BLYP run on cubic SrZrO3 (Pm-3m), P = 5 GPa finished: Poisson's ratio (Hill average) = 0.266, longitudinal speed of sound in a polycrystal = 7.454 km/s, transverse speed of sound in a polycrystal = 4.206 km/s, elastic Debye temperature = 572.2 K [lab value: SrZrO3 (Pnma) at ambient pressure: Poisson's ratio = 0.25]